Crystal, Case, Functional, Remark, Result
InGaZnO₄ in a low-density amorphous state at 5.24 g/cm³, "Zn atom (bonded to 4 O; 2.52 Å from the defect) at interstitial H (charge -1; as a hydroxyl; nearest metals Ga at 2.4 Å, Zn at 2.5 Å, Ga at 3.1 Å, Ga at 3.6 Å and Zn at 3.6 Å)", DFT (r2SCAN), "such values missed their lab check; a learned potential made the glass; it may ionize in a larger cell; metals trap two of the electrons, and in HSE06 such forms are almost never as stable as charge +1; includes a lasting rearrangement of the glass", quadrupole coupling C_Q of ⁶⁷Zn 20.2 MHz; field-gradient asymmetry η 0.72
"In-Ga-Zn oxide (amorphous, 1:1:2 metal atomic ratio)", "Zn atom (bonded to 4 O; 3.95 Å from the defect) at interstitial H (charge -1; as H on metal; nearest metals In at 1.8 Å, In at 2.0 Å, In at 2.9 Å, Zn at 3.0 Å and Zn at 3.0 Å)", HSE06 on r²SCAN geometries, such values missed their lab check; a learned potential made the glass; usually not the lowest form at this charge; includes a lasting rearrangement of the glass, quadrupole coupling C_Q of ⁶⁷Zn -23.5 MHz
amorphous InZnO_x (In/Zn = 1/5), "Zn atom (bonded to 4 O; to 5 O without the defect; 3.17 Å from the defect) at interstitial H (charge -1; as a hydroxyl; nearest metals Zn at 2.4 Å, Zn at 2.5 Å, Zn at 2.5 Å, Zn at 2.6 Å and Zn at 2.7 Å)", HSE06 on r²SCAN geometries, "such values missed their lab check; a learned potential made the glass; metals trap two of the electrons, and in HSE06 such forms are almost never as stable as charge +1; includes a lasting rearrangement of the glass", quadrupole coupling C_Q of ⁶⁷Zn 19.1 MHz
"In-Ga-Zn oxide (amorphous, 3:1:2 metal atomic ratio)", "Zn atom (bonded to 4 O; 4.00 Å from the defect) at an O vacancy holding one H (charge +1; as H on metal; the missing O was bonded to 1 In, 1 Ga and 2 Zn; nearest metals Zn at 2.0 Å, Zn at 2.0 Å, In at 2.5 Å, Ga at 2.9 Å and Ga at 3.2 Å)", DFT (r2SCAN), such values missed their lab check; a learned potential made the glass, quadrupole coupling C_Q of ⁶⁷Zn 29.9 MHz; field-gradient asymmetry η 0.22
amorphous Ga-Zn oxide (Ga:Zn = 1:5), "Zn atom (bonded to 4 O; 3.72 Å from the defect) (the higher in coupling of 2 such) at an O vacancy holding two H (charge +2; as one H on metal and a hydroxyl; the missing O was bonded to 2 Ga and 1 Zn; nearest metals Ga at 1.4 Å, Zn at 1.9 Å, Ga at 2.3 Å, Zn at 3.6 Å and Zn at 3.6 Å)", DFT (r2SCAN), "such values missed their lab check; a learned potential made the glass; includes a lasting rearrangement of the glass; the sign means little, as η is near 1", quadrupole coupling C_Q of ⁶⁷Zn -15.8 MHz; field-gradient asymmetry η 0.91
amorphous In-Ga-Zn oxide (In:Ga:Zn = 2:1:2), "Zn atom (bonded to 4 O at 1.92 to 2.03 Å), defect-free, quenched sample 1", DFT (r2SCAN), such values missed their lab check; a learned potential made the glass, quadrupole coupling C_Q of ⁶⁷Zn -19.7 MHz; field-gradient asymmetry η 0.79
"In-Ga-Zn oxide (amorphous, 1:3:6 metal atomic ratio)", "Zn atom (bonded to 4 O; 3.30 Å from the defect) at an O vacancy holding one H (charge -1; as H on metal; the missing O was bonded to 1 Ga and 3 Zn; nearest metals Ga at 1.8 Å, Zn at 1.9 Å, Zn at 2.2 Å, Zn at 2.6 Å and Zn at 3.3 Å)", DFT (r2SCAN), "such values missed their lab check; a learned potential made the glass; metals trap two of the electrons, and in HSE06 such forms are almost never as stable as charge +1", quadrupole coupling C_Q of ⁶⁷Zn 15.2 MHz; field-gradient asymmetry η 0.79
amorphous InZnO_x (In/Zn = 1/1), "Zn atom (bonded to 4 O; 3.87 Å from the defect) at an O vacancy holding one H (charge -1; as H on metal; the missing O was bonded to 4 In; nearest metals In at 1.9 Å, In at 2.1 Å, In at 2.3 Å, In at 2.6 Å and Zn at 3.1 Å)", DFT (r2SCAN), "such values missed their lab check; a learned potential made the glass; it may ionize in a larger cell; metals trap two of the electrons, and in HSE06 such forms are almost never as stable as charge +1", quadrupole coupling C_Q of ⁶⁷Zn 26.3 MHz; field-gradient asymmetry η 0.70
amorphous In-Zn oxide (In:Zn = 1:3), "Zn atom (bonded to 4 O; 3.15 Å from the defect) at an O vacancy (charge 0; the missing O was bonded to 1 In and 3 Zn; nearest metals Zn at 1.7 Å, Zn at 1.9 Å, In at 2.2 Å, Zn at 2.4 Å and Zn at 3.1 Å)", HSE06 on r²SCAN geometries, such values missed their lab check; a learned potential made the glass; it may ionize in a larger cell, quadrupole coupling C_Q of ⁶⁷Zn 20.1 MHz